Computed values

orthorhombic NiGe$_{2}$ (space group No. 58) was studied in r2SCAN, where its ρ(300 K) equals 15.7 uOhm cm.
Within PET-MAD-S 1.6 (machine-learned potential), tetragonal Cs$_{4}$Li$_{4}$PoTe$_{3}$ (space group No. 107) is found to have a cell volume per atom of 35.7 Å3/atom.
tetragonal Ta$_{4}$AlW$_{5}$ (space group No. 123) ((001)-plane biaxial strain: +0.5%) was studied in PBEsol, where its cell volume per atom equals 16.4 Å3/atom.
MgCoGe (space group P4/nmm) (+1.5% biaxial strain in the (001) plane, other dimensions held) was studied in r2SCAN, where its lowest zone-center optical phonon frequency (negative if imaginary) equals 144.0 cm-1.